Calculated properties

Crystal & Symmetry & Case & Functional & Remark & Result \\
\hline
TiAg2Zn & I4/mmm & - & GGA-PBEsol & - & ν$_H$ 0.383 \\
Y$_2$In$_2$GaN$_5$ & R-3m & (10-10) biaxial strain, ε = -0.75% & GGA-PBEsol & - & calculated band gap 1.27 eV \\
NbSnS$_2$Se$_2$ & P-3m1 & (0001) biaxial strain, ε = -2.4% & SG4 & - & N(E) within ~0.2 eV of E$_F$ 0.346 states/eV per atom \\
Y2AgGa & Amm2 & - & MACE-MPA-0 (machine-learned potential) & - & polycrystalline shear modulus in the Voigt-Reuss-Hill approximation 18.24 GPa; aggregate Young's modulus Y (VRH) 49.09 GPa; ν$_H$ 0.346; polycrystalline longitudinal sound velocity 3.584 km/s; transverse sound velocity v$_t$ of the polycrystalline aggregate 1.741 km/s; elastic-constant Debye temperature T$_D$ 200.5 K \\
HfZrSn2S8 & C2/m & - & r2SCAN+D3(BJ) & - & maximum phonon frequency at Γ (simulation cell) 338.3 cm-1; mixing energy relative to ZrSnS$_4$ and HfSnS$_4$ in the P2/m structure 0.176 meV/atom \\
YAg$_2$In$_4$ & P4/mmm & - & r²SCAN & - & ab-plane electron-phonon resistivity at 300 K 20.09 μΩ cm; phonon-limited electrical resistivity ρ$_c$ at 300 K 32.49 μΩ cm; λ 0.542; electronic MFP λ$_e$ (T = 300 K) 7.675 nm \\
Rb$_2$Ca$_2$PAs & P4mm & - & LDA & - & average electron effective mass 0.25 m₀ \\
HgSnBi$_2$ & I-42d & - & PET-OMat-S (machine-learned potential) & - & enthalpy of formation 0.14 eV atom⁻¹ \\
NaBeN & P6$_3$/mmc & - & GGA-PBEsol & without LO-TO splitting & maximum zone-center phonon frequency (no LO-TO splitting) 792 cm-1 \\
Cs3KS2 & P-4m2 & - & r²SCAN & - & average ε$_∞$ 3.205; long-wavelength index of refraction (isotropic average) 1.790; birefringence n$_∥$ − n$_⊥$ relative to the optic axis 0.001 \\
RuNO$_2$F$_6$ & Cmmm & - & rVV10 & - & maximum spin magnetic moment on a single atom 1.766 Bohr magnetons \\
AlGaTa2O8 & Cm & - & GGA-PBEsol & - & enthalpy of formation -2.74 eV atom⁻¹ \\
Li4Sr3SnGeN6 & Cm & - & HSE & - & calculated band gap 3.07 eV \\
AgCuCdGeSe4 & I-4 & - & r²SCAN & - & unit-cell parameter a 5.887 Å; cell parameter along the c axis 11.39 Å; density ρ 5.656 g/cm³; average distance from each atom to its closest neighbor 2.464 Å; mean separation ⟨d⟩ between selenium and its 4 closest neighbors 2.528 Å \\
InCu$_2$Bi & Pmmn & - & SevenNet-0 (machine-learned potential) & - & incompressibility 70 GPa \\
Ba$_2$ZnAl & P4/mmm & - & GGA-PBEsol & - & ρ × λ (directional average) 18.39 10⁻¹⁶ Ω m²; in-plane ρλ product 20.83 10⁻¹⁶ Ω m²; product of resistivity and electron mean free path along the c direction 14.91 10⁻¹⁶ Ω m²; ν$_H$ 0.221; polycrystalline longitudinal sound velocity 3.228 km/s; transverse sound velocity v$_t$ of the polycrystalline aggregate 1.932 km/s \\